## hydroxylated monoclinic ZrO2(-111), with 4.5 bridging OH per nm², surface O atom (bonded to H and Zr; accepting an H bond from O; 0.4 Å above the adsorbate-free surface's top heavy atom) beside intact adsorbed SiH(NMe2)3, coverage 0.75 per nm²
PBEsol ΔSCF on r2SCAN+rVV10 geometries results
remark: its lab check passed, but had no case like this; a bond of the surface opens
core-level O 1s binding energy (from the vacuum level of the adsorbate-free surface, calibrated to one measured line): 535.45 eV
core-level O 1s binding-energy shift (relative to the substrate's own line): 0.62 eV

## α-cristobalite SiO2(101) surface with 4.9 single silanol groups per nm², O atom (in CH3O3Zn; bonded to 2 O) of the adsorbed product of the step O-ZnMe* + O3 → O-Zn(OOOMe)* (earlier: ZnMe2 binds at O-H and loses Me as CH4), surface concentration Γ = 0.61 nm⁻²
r2SCAN ΔSCF on r2SCAN+rVV10 geometries results
remark: its lab check passed, but had no case like this; the product may have lower forms; less sure, as electrons probably drifted into a level that the hole pulls down
core-level O 1s binding energy (from the vacuum level of the adsorbate-free surface, calibrated to one measured line): 540.46 eV
core-level O 1s binding-energy shift (relative to the substrate's own line): 2.48 eV
final-state (screening) part of the O 1s shift (relative to the substrate's own line): -0.29 eV

## OH-terminated amorphous Al2O3 (7.2 OH nm⁻²), surface O atom (bonded to H and Al, and to Al of the adsorbate; 0.5 Å below the adsorbate-free surface's top heavy atom) beside the adsorbed product of the step O-H* + AlMe3 → O-AlMe2* + CH4, surface concentration Γ = 0.90 nm⁻²
PBEsol ΔSCF on r2SCAN+rVV10 geometries results
remark: its lab check passed, but had no case like this; one small patch, and a learned potential made the glass; the surface is metastable, as it has a lower form; the product may have lower forms
core-level O 1s binding energy (from the vacuum level of the adsorbate-free surface, calibrated to one measured line): 538.11 eV
core-level O 1s binding-energy shift (relative to the substrate's own line): 2.07 eV

## Si0.5Ge0.5(100)-(2×1):Cl with one Cl per dimer atom, O atom (bonded to O, and to Si of the surface; O-O 1.51 Å, O-surface Si 1.76 Å) of intact adsorbed O2, surface concentration Γ = 0.82 nm⁻²
r2SCAN ΔSCF on r2SCAN+rVV10 geometries results
remark: one random arrangement of the alloy; at best metastable, as a reacted form is lower; a bond of the surface opens; less sure, as electrons probably drifted into a level that the hole pulls down
core-level O 1s binding energy (from the vacuum level of the adsorbate-free surface, calibrated to one measured line): 536.92 eV

## bare θ-TaN(0001), ending in Ta, O atom (in C6MoO6; bonded to C, and to 3 Ta of the surface; one of 2 alike) of reacted Mo(CO)6 (split into C5MoO5 (on Ta) and CO (on Ta)), surface concentration Γ = 1.12 nm⁻²
PBEsol ΔSCF on r2SCAN+rVV10 geometries results
remark: its lab check passed, but had no case like this; the surface is metastable, as it has a lower form; other products may be lower
core-level O 1s binding energy (from the Fermi level, calibrated to one measured line): 532.72 eV

## bare (10-10) face of AlN, O atom (in C6O5W; bonded to C, and to Al of the surface; O-C 1.21 Å, O-surface Al 1.94 Å) of reacted W(CO)6 (split into C6O5W (on Al and N) and O (on Al)), surface concentration Γ = 1.08 nm⁻²
HSE06 ΔSCF on r2SCAN+rVV10 geometries results
remark: its lab check passed, but had no case like this; other products may be lower
core-level O 1s binding energy (from the vacuum level of the adsorbate-free surface, calibrated to one measured line): 537.86 eV

## NH/TiN(111) (1 ML, bulk-continuation N sites), O atom (in H2O, which has no bond to the surface; bonded to 2 H; accepting an H bond from N, donating an H bond to O) of reacted H2O2 (split into O (on Ti) and H2O (with no bond to the surface)), surface concentration Γ = 1.08 nm⁻²
RPBE ΔSCF on r2SCAN+rVV10 geometries results
remark: its lab check passed, but had no case like this; an idealized termination; other products may be lower; a charge-transfer final state, so the main line may lie higher
core-level O 1s binding energy (from the Fermi level, calibrated to one measured line): 532.97 eV

## pristine Cu(111), O atom (bonded to C and Ti) of intact adsorbed Ti(OiPr)4, surface concentration Γ = 0.67 nm⁻²
RPBE ΔSCF on r2SCAN+rVV10 geometries results
remark: its lab check passed, but had no case like this; the hole is probably overscreened in this small cell; a charge-transfer final state, so the main line may lie higher
core-level O 1s binding energy (from the Fermi level, calibrated to one measured line): 532.25 eV

## hydroxylated monoclinic HfO2(001), with 7.6 bridging OH per nm², O atom (bonded to 2 H, and to Hf of the surface; donating 2 H bonds to O) of intact adsorbed H2O, coverage 0.95 per nm²
r2SCAN ΔSCF on r2SCAN+rVV10 geometries results
remark: its lab check passed, but had no case like this
core-level O 1s binding energy (from the vacuum level of the adsorbate-free surface, calibrated to one measured line): 538.94 eV
core-level O 1s binding-energy shift (relative to the substrate's own line): 3.64 eV
initial-state part of the O 1s shift (relative to the substrate's own line): 1.64 eV
final-state (screening) part of the O 1s shift (relative to the substrate's own line): 2.00 eV

## bare W(110), O atom (bonded to C, and to W of the surface) of intact adsorbed benzaldehyde, coverage 0.88 per nm²
PBEsol ΔSCF on r2SCAN+rVV10 geometries results
remark: its lab check passed, but had no case like this
core-level O 1s binding energy (from the Fermi level, calibrated to one measured line): 531.22 eV

## hydroxyl-covered wurtzite-type ZnO(0001) bearing 5.6 bridge-bonded OH groups per square nanometer, surface O atom (bonded to 2 Zn, and to Sn of the adsorbate; 0.2 Å above the adsorbate-free surface's top heavy atom) beside the adsorbed product of the step O-SnMe3* + H2O → O-SnMe2(OH)* + CH4 (earlier: SnMe4 binds at O-H and loses Me as CH4), surface concentration Γ = 0.92 nm⁻²
r2SCAN ΔSCF on r2SCAN+rVV10 geometries results
remark: its lab check passed, but had no case like this; the slab has an unscreened polarization field; the slab's own field lowers the top's lines by roughly 0.2 eV against the substrate's; the product may have lower forms
core-level O 1s binding energy (from the vacuum level of the adsorbate-free surface, calibrated to one measured line): 533.15 eV
core-level O 1s binding-energy shift (relative to the substrate's own line): -0.12 eV
initial-state part of the O 1s shift (relative to the substrate's own line): -0.21 eV

## amorphous InGaZnO4 with 6.9 OH per nm², O atom (in C6H15O3Ti; bonded to H and Ti; accepting an H bond from O) of the adsorbed product of the step O-Ti(OiPr)3* + H2O → O-Ti(OH)(OiPr)2* + iPrOH (earlier: Ti(OiPr)4 binds at O-H and loses OiPr as iPrOH), coverage 0.86 per nm²
r2SCAN ΔSCF on r2SCAN+rVV10 geometries results
remark: its lab check passed, but had no case like this; one small patch, and a learned potential made the glass; the surface is metastable, as it has a lower form; the product may have lower forms
core-level O 1s binding energy (from the vacuum level of the adsorbate-free surface, calibrated to one measured line): 535.91 eV
core-level O 1s binding-energy shift (relative to the substrate's own line): 1.36 eV
initial-state part of the O 1s shift (relative to the substrate's own line): 0.30 eV
final-state (screening) part of the O 1s shift (relative to the substrate's own line): 1.06 eV

## bare (110) face of RuAl, O atom (bonded to H and C, and to Ru of the surface) of intact adsorbed phenol, surface concentration Γ = 1.00 nm⁻²
RPBE ΔSCF on r2SCAN+rVV10 geometries results
remark: its lab check passed, but had no case like this
core-level O 1s binding energy (from the Fermi level, calibrated to one measured line): 533.40 eV

## pristine Ta(110), O atom (bonded to H and C, and to 2 Ta of the surface) of intact adsorbed EtOH, surface concentration Γ = 0.81 nm⁻²
r2SCAN ΔSCF on r2SCAN+rVV10 geometries results
remark: at best metastable, as a reacted form is lower
core-level O 1s binding energy (from the Fermi level, calibrated to one measured line): 533.74 eV

## orthorhombic Hf0.5Zr0.5O2 between W(001) electrodes with 6.0 more O per nm², O atom (bonded to 3 W at 2.08 to 2.29 Å and 1 Zr at 2.22 Å; 1.4 Å from the defect's centre; 0.3 Å outside the electrode's outer plane that the polarization points towards) at a W vacancy (in the electrode's outer plane that the polarization points towards) in a stack
PBEsol ΔSCF on r2SCAN geometries results
remark: atoms' shifts narrowly missed their lab check; one small model of the interface; the stack has a lower, rebuilt form; includes a wider rearrangement of the stack; atoms move off their sites; the oxide's binding energies are probably too high
core-level O 1s binding energy (from the Fermi level, calibrated to one measured line): 530.65 eV

## pristine Pd(111), O atom (in CO; bonded to C) of reacted W(CO)6 (split into C5O5W (on Pd) and CO (on Pd)), surface concentration Γ = 0.95 nm⁻²
RPBE ΔSCF on r2SCAN+rVV10 geometries results
remark: its lab check passed, but had no case like this; other products may be lower
core-level O 1s binding energy (from the Fermi level, calibrated to one measured line): 530.69 eV

## Ge(100)-(2×1), with one OH and one H on each dimer, and every OH on the same side of the row, O atom (in CHO; bonded to C, and to Ge of the surface) of reacted CO (turned into CHO2 (with OH from the slab, on Ge)), coverage 0.78 per nm²
PBEsol ΔSCF on r2SCAN+rVV10 geometries results
remark: other products may be lower
core-level O 1s binding energy (from the vacuum level of the adsorbate-free surface, calibrated to one measured line): 537.14 eV

## TiN(111)/orthorhombic Hf0.5Zr0.5O2/TiN(111) stack with 5.6 additional O atoms per nm², O atom (bonded to 2 Hf at 2.01 to 2.63 Å, 1 Zr at 2.13 Å and 1 La at 2.26 Å; bonded to the added La; 4.0 Å into the orthorhombic Hf0.5Zr0.5O2 from the electrode's outer plane that the polarization points away from) at La on Zr's site (2.9 Å into the orthorhombic Hf0.5Zr0.5O2 from the electrode's outer plane that the polarization points away from) in a stack
PBEsol ΔSCF on r2SCAN geometries results
remark: atoms' shifts narrowly missed their lab check; one small model of the interface; the oxide has a head-to-head domain wall; the oxide's binding energies are probably too high
core-level O 1s binding energy (from the Fermi level, calibrated to one measured line): 531.14 eV

## hydroxylated hexagonal La2O3(0001), with 10.0 OH per nm², surface O atom (bonded to H and 2 La, and to Ta of the adsorbate; 0.1 Å above the adsorbate-free surface's top heavy atom) beside the adsorbed product of the step O-Ta(NtBu)(NEt2)2* + H2O → O-Ta(NtBu)(NEt2)(OH)* + HNEt2 (earlier: Ta(NtBu)(NEt2)3 binds at O-H and loses NEt2 as HNEt2), coverage 0.83 per nm²
HSE06 ΔSCF on r2SCAN+rVV10 geometries results
remark: its lab check passed, but had no case like this; one of several forms of this termination; the surface is metastable, as it has a lower form; the product may have lower forms; a little less sure, as it converged slowly
core-level O 1s binding energy (from the vacuum level of the adsorbate-free surface, calibrated to one measured line): 534.74 eV

## bixbyite-phase In2O3(111) after hydroxylation, with 3.4 OH/nm² in bridging positions, surface O atom (bonded to In, and to Zr of the adsorbate; 0.6 Å above the adsorbate-free surface's top heavy atom) beside the adsorbed product of the step O-H* + ZrCp(NMe2)3 → O-Zr(C5H5)(NMe2)2* + HNMe2, surface concentration Γ = 0.56 nm⁻²
HSE06 ΔSCF on r2SCAN+rVV10 geometries results
remark: its lab check passed, but had no case like this; the product may have lower forms
core-level O 1s binding energy (from the vacuum level of the adsorbate-free surface, calibrated to one measured line): 534.09 eV
core-level O 1s binding-energy shift (relative to the substrate's own line): 0.26 eV

## hydroxylated (010) surface of β-Ga2O3 with OH densities of 5.8 nm⁻² (terminal) and 5.8 nm⁻² (bridging), O atom (in C2F3O2; bonded to C, and to Ga of the surface; one of 2 alike) of the adsorbed product of the step OH* + CF3COOH → O2CCF3* + H2O, surface concentration Γ = 0.73 nm⁻²
HSE06 ΔSCF on r2SCAN+rVV10 geometries results
remark: its lab check passed, but had no case like this; the product may have lower forms
core-level O 1s binding energy (from the vacuum level of the adsorbate-free surface, calibrated to one measured line): 537.54 eV
core-level O 1s binding-energy shift (relative to the substrate's own line): 1.78 eV